Relaxed structures from a DFT study of Co substituting for Sc at the Σ11 (113)[1-10] symmetric tilt grain boundary in L12 Al3Sc

They can include metastable forms and reference structures, such as a clean host or a free molecule. Learned potentials proposed many of the starting structures, and made any amorphous part.

A bicrystal and its third vector (Al132CoSc43, net moment 1.4 μB), relaxed in r2SCAN:
176
Lattice="11.5587 0 -0.0013 -2.8897 9.5839 0.009 -0.0031 0.0251 27.6146" pbc="T T T"
Al 10.113 4.708 0.001
Sc 7.223 4.837 0.001
Al -0.011 2.575 1.355
Al 2.897 2.576 1.353
Al 5.768 2.577 1.355
Al 8.677 2.575 1.354
Al 1.443 7.407 1.387
Al 7.222 7.407 1.387
Sc -1.446 7.398 1.474
Sc 4.332 7.398 1.47
Sc 4.332 0.415 2.614
Sc 10.112 0.416 2.617
Al 1.443 0.469 2.56
Al 7.223 0.468 2.559
Al 0.007 5.193 2.555
Al 2.878 5.194 2.555
Al 5.787 5.193 2.554
Al 8.659 5.192 2.553
Sc 1.441 3.052 3.837
Al 4.333 3.051 3.808
Sc 7.224 3.051 3.838
Al 10.113 3.05 3.811
Al 0 7.846 3.855
Al 2.887 7.846 3.852
Al 5.778 7.846 3.85
Al 8.668 7.847 3.851
Sc -1.446 5.662 5.042
Sc 4.333 5.663 5.042
Al 0 0.876 5.072
Al 2.884 0.875 5.068
Al 5.781 0.875 5.068
Al 8.666 0.876 5.07
Al 1.441 5.666 5.057
Al 7.224 5.666 5.051
Al -0.004 3.492 6.315
Al 2.887 3.493 6.304
Al 5.777 3.492 6.304
Al 8.671 3.492 6.313
Al -1.446 8.273 6.314
Sc 1.443 8.279 6.312
Al 4.332 8.277 6.31
Sc 7.223 8.278 6.304
Sc 1.447 1.306 7.537
Al 4.331 1.314 7.53
Sc 7.219 1.31 7.538
Al 10.114 1.314 7.544
Al -0.002 6.09 7.543
Al 2.889 6.089 7.537
Al 5.775 6.09 7.536
Al 8.67 6.092 7.54
Al 1.452 3.916 8.797
Sc 4.333 3.932 8.786
Al 7.214 3.915 8.8
Sc 10.112 3.919 8.833
Al -0.001 8.712 8.772
Al 2.884 8.713 8.77
Al 5.783 8.71 8.763
Al 8.664 8.71 8.762
Al 2.896 1.738 9.988
Al 5.765 1.738 9.988
Al 0.028 1.752 10.006
Al 8.642 1.751 10.004
Al -1.445 6.531 10.032
Sc 1.456 6.541 10.004
Al 4.329 6.511 10.048
Sc 7.208 6.528 10.002
Sc -1.465 9.16 11.197
Sc 4.35 9.157 11.194
Al 0.063 4.368 11.286
Al 8.607 4.373 11.291
Al 7.221 9.147 11.263
Al 1.446 9.213 11.296
Al 2.951 4.305 11.353
Al 5.708 4.309 11.357
Co 4.332 2.107 11.912
Sc 10.113 2.205 12.373
Al 1.706 2.171 12.518
Al 6.96 2.177 12.519
Al 0.011 7.035 12.455
Al 2.888 7.04 12.458
Al 5.762 7.023 12.464
Al 8.667 7.019 12.458
Al 0.046 0.069 13.8
Al 8.612 0.076 13.803
Sc 1.422 4.815 13.819
Sc 7.24 4.819 13.827
Al -1.448 4.889 13.804
Al 4.329 5.006 13.803
Al -0.019 9.569 13.776
Al 2.902 9.581 13.773
Sc 4.329 2.277 14.96
Al 1.408 2.236 15.19
Al 7.252 2.235 15.188
Al -0.029 7.039 15.158
Al 2.895 7.069 15.155
Al 5.767 7.087 15.153
Al 8.682 7.057 15.155
Sc 10.11 2.214 15.289
Al 2.89 4.428 16.306
Al 5.765 4.427 16.306
Al 1.438 9.215 16.279
Al 0.003 4.437 16.352
Al 8.661 4.437 16.35
Sc -1.449 9.215 16.404
Sc 4.33 9.228 16.41
Al 7.221 9.161 16.372
Al 0.003 1.786 17.645
Al 2.91 1.805 17.562
Al 5.748 1.808 17.562
Al 8.658 1.79 17.645
Al -1.448 6.589 17.607
Sc 1.445 6.597 17.607
Al 4.327 6.586 17.587
Sc 7.214 6.576 17.618
Al 1.444 3.97 18.816
Sc 4.329 3.983 18.811
Al 7.214 3.967 18.823
Sc 10.109 3.97 18.823
Al 0 8.773 18.832
Al 2.877 8.776 18.832
Al 5.775 8.761 18.852
Al 8.665 8.758 18.851
Sc 1.449 1.362 20.069
Al 4.329 1.371 20.061
Sc 7.209 1.362 20.07
Al 10.109 1.362 20.095
Al -0.002 6.147 20.08
Al 2.883 6.148 20.074
Al 5.773 6.144 20.081
Al 8.664 6.145 20.085
Al -0.003 3.546 21.31
Al 2.885 3.547 21.303
Al 5.773 3.545 21.305
Al 8.661 3.545 21.311
Al -1.448 8.327 21.302
Sc 1.44 8.34 21.3
Al 4.327 8.329 21.301
Sc 7.218 8.33 21.315
Al -0.002 0.928 22.546
Al 2.883 0.93 22.541
Al 5.775 0.929 22.542
Al 8.659 0.927 22.546
Sc -1.451 5.715 22.577
Al 1.44 5.722 22.563
Sc 4.329 5.716 22.57
Al 7.219 5.718 22.568
Sc 1.44 3.103 23.775
Al 4.329 3.105 23.802
Sc 7.217 3.102 23.777
Al 10.108 3.102 23.805
Al -0.003 7.899 23.761
Al 2.882 7.899 23.759
Al 5.773 7.899 23.763
Al 8.663 7.9 23.764
Sc 4.328 0.469 24.998
Sc 10.107 0.466 25.001
Al 1.439 0.52 25.053
Al 7.217 0.52 25.052
Al 0.004 5.245 25.061
Al 2.873 5.246 25.058
Al 5.783 5.244 25.061
Al 8.654 5.244 25.063
Sc -1.449 7.451 26.143
Sc 4.329 7.452 26.143
Al 1.44 7.458 26.228
Al 7.218 7.458 26.231
Al -0.013 2.626 26.26
Al 2.893 2.629 26.258
Al 5.762 2.629 26.259
Al 8.671 2.627 26.261
Al 4.331 4.733 27.614
Sc 1.442 4.862 27.616
Al 0.027 9.594 27.616
Al 2.854 9.593 27.616
Al 5.808 9.596 27.616
Al 8.635 9.595 27.616
